{"compound": "KTaTe2", "space_group": "P63/mmc", "system": "temperature: 300, doping: 19", "method": "a constant relaxation time in r²SCAN", "CRTA Seebeck coefficient α at 300 K for 10¹⁹ cm⁻³ electron doping [μV K⁻¹]": -458, "thermoelectric power from the band structure alone for 10¹⁹ holes/cm³ at 300 K [μV K⁻¹]": 369}
{"compound": "Au3NbTe4", "space_group": "P-43m", "system": "temperature: 300, bands: hse06, doping: 19", "method": "Boltzmann transport at a constant relaxation time (r²SCAN's bands fitted to HSE06's, with spin-orbit coupling)", "CRTA Seebeck coefficient α at 300 K for 10¹⁹ cm⁻³ electron doping [μV K⁻¹]": -532, "transport effective mass at an electron density of 10¹⁹ cm⁻³ and 300 K [m0]": 1.69, "complexity factor at 300 K under 10¹⁹ cm⁻³ electron doping": 7.1, "maximum n-type power factor at 300 K (τ = 10 fs) [μW/(cm K²)]": 32.9, "maximum n-type power factor along the best axis at 300 K (τ = 10 fs) [μW/(cm K²)]": 32.9, "n-type PF_best/PF_worst at 300 K and the optimal doping for the best axis": 1.0}